DFT results

crystal & case & theory & remark & transition-state energy (relative to the separated reactants) [eV] & shift of the transition-state energy by the inhibitor (inhibited less uninhibited surface, each at its best site) [eV] \\
\hline
amorphous SiO$_{2}$ with 4.1 OH/nm² & reaction Ru(PhEt)(Et-chd) → Ru(PhEt)* + Et-chd (Ru(PhEt)(Et-chd) = (1-ethyl-1,4-cyclohexadiene)(ethylbenzene)ruthenium) at a full inhibitor layer of trimethoxy(propyl)silane (bound by Si(nPr)(OMe)3 + H* → SiC5H13O2* + CH4O; 2.8 per nm²), in-plane cell area 1.45 nm² & optB88-vdW//r2SCAN+rVV10 & not checked against measurements; from a constrained structure, not a true saddle; one patch of a glass that a learned potential made; the slab has a lower form & 5.10 & 5.13 \\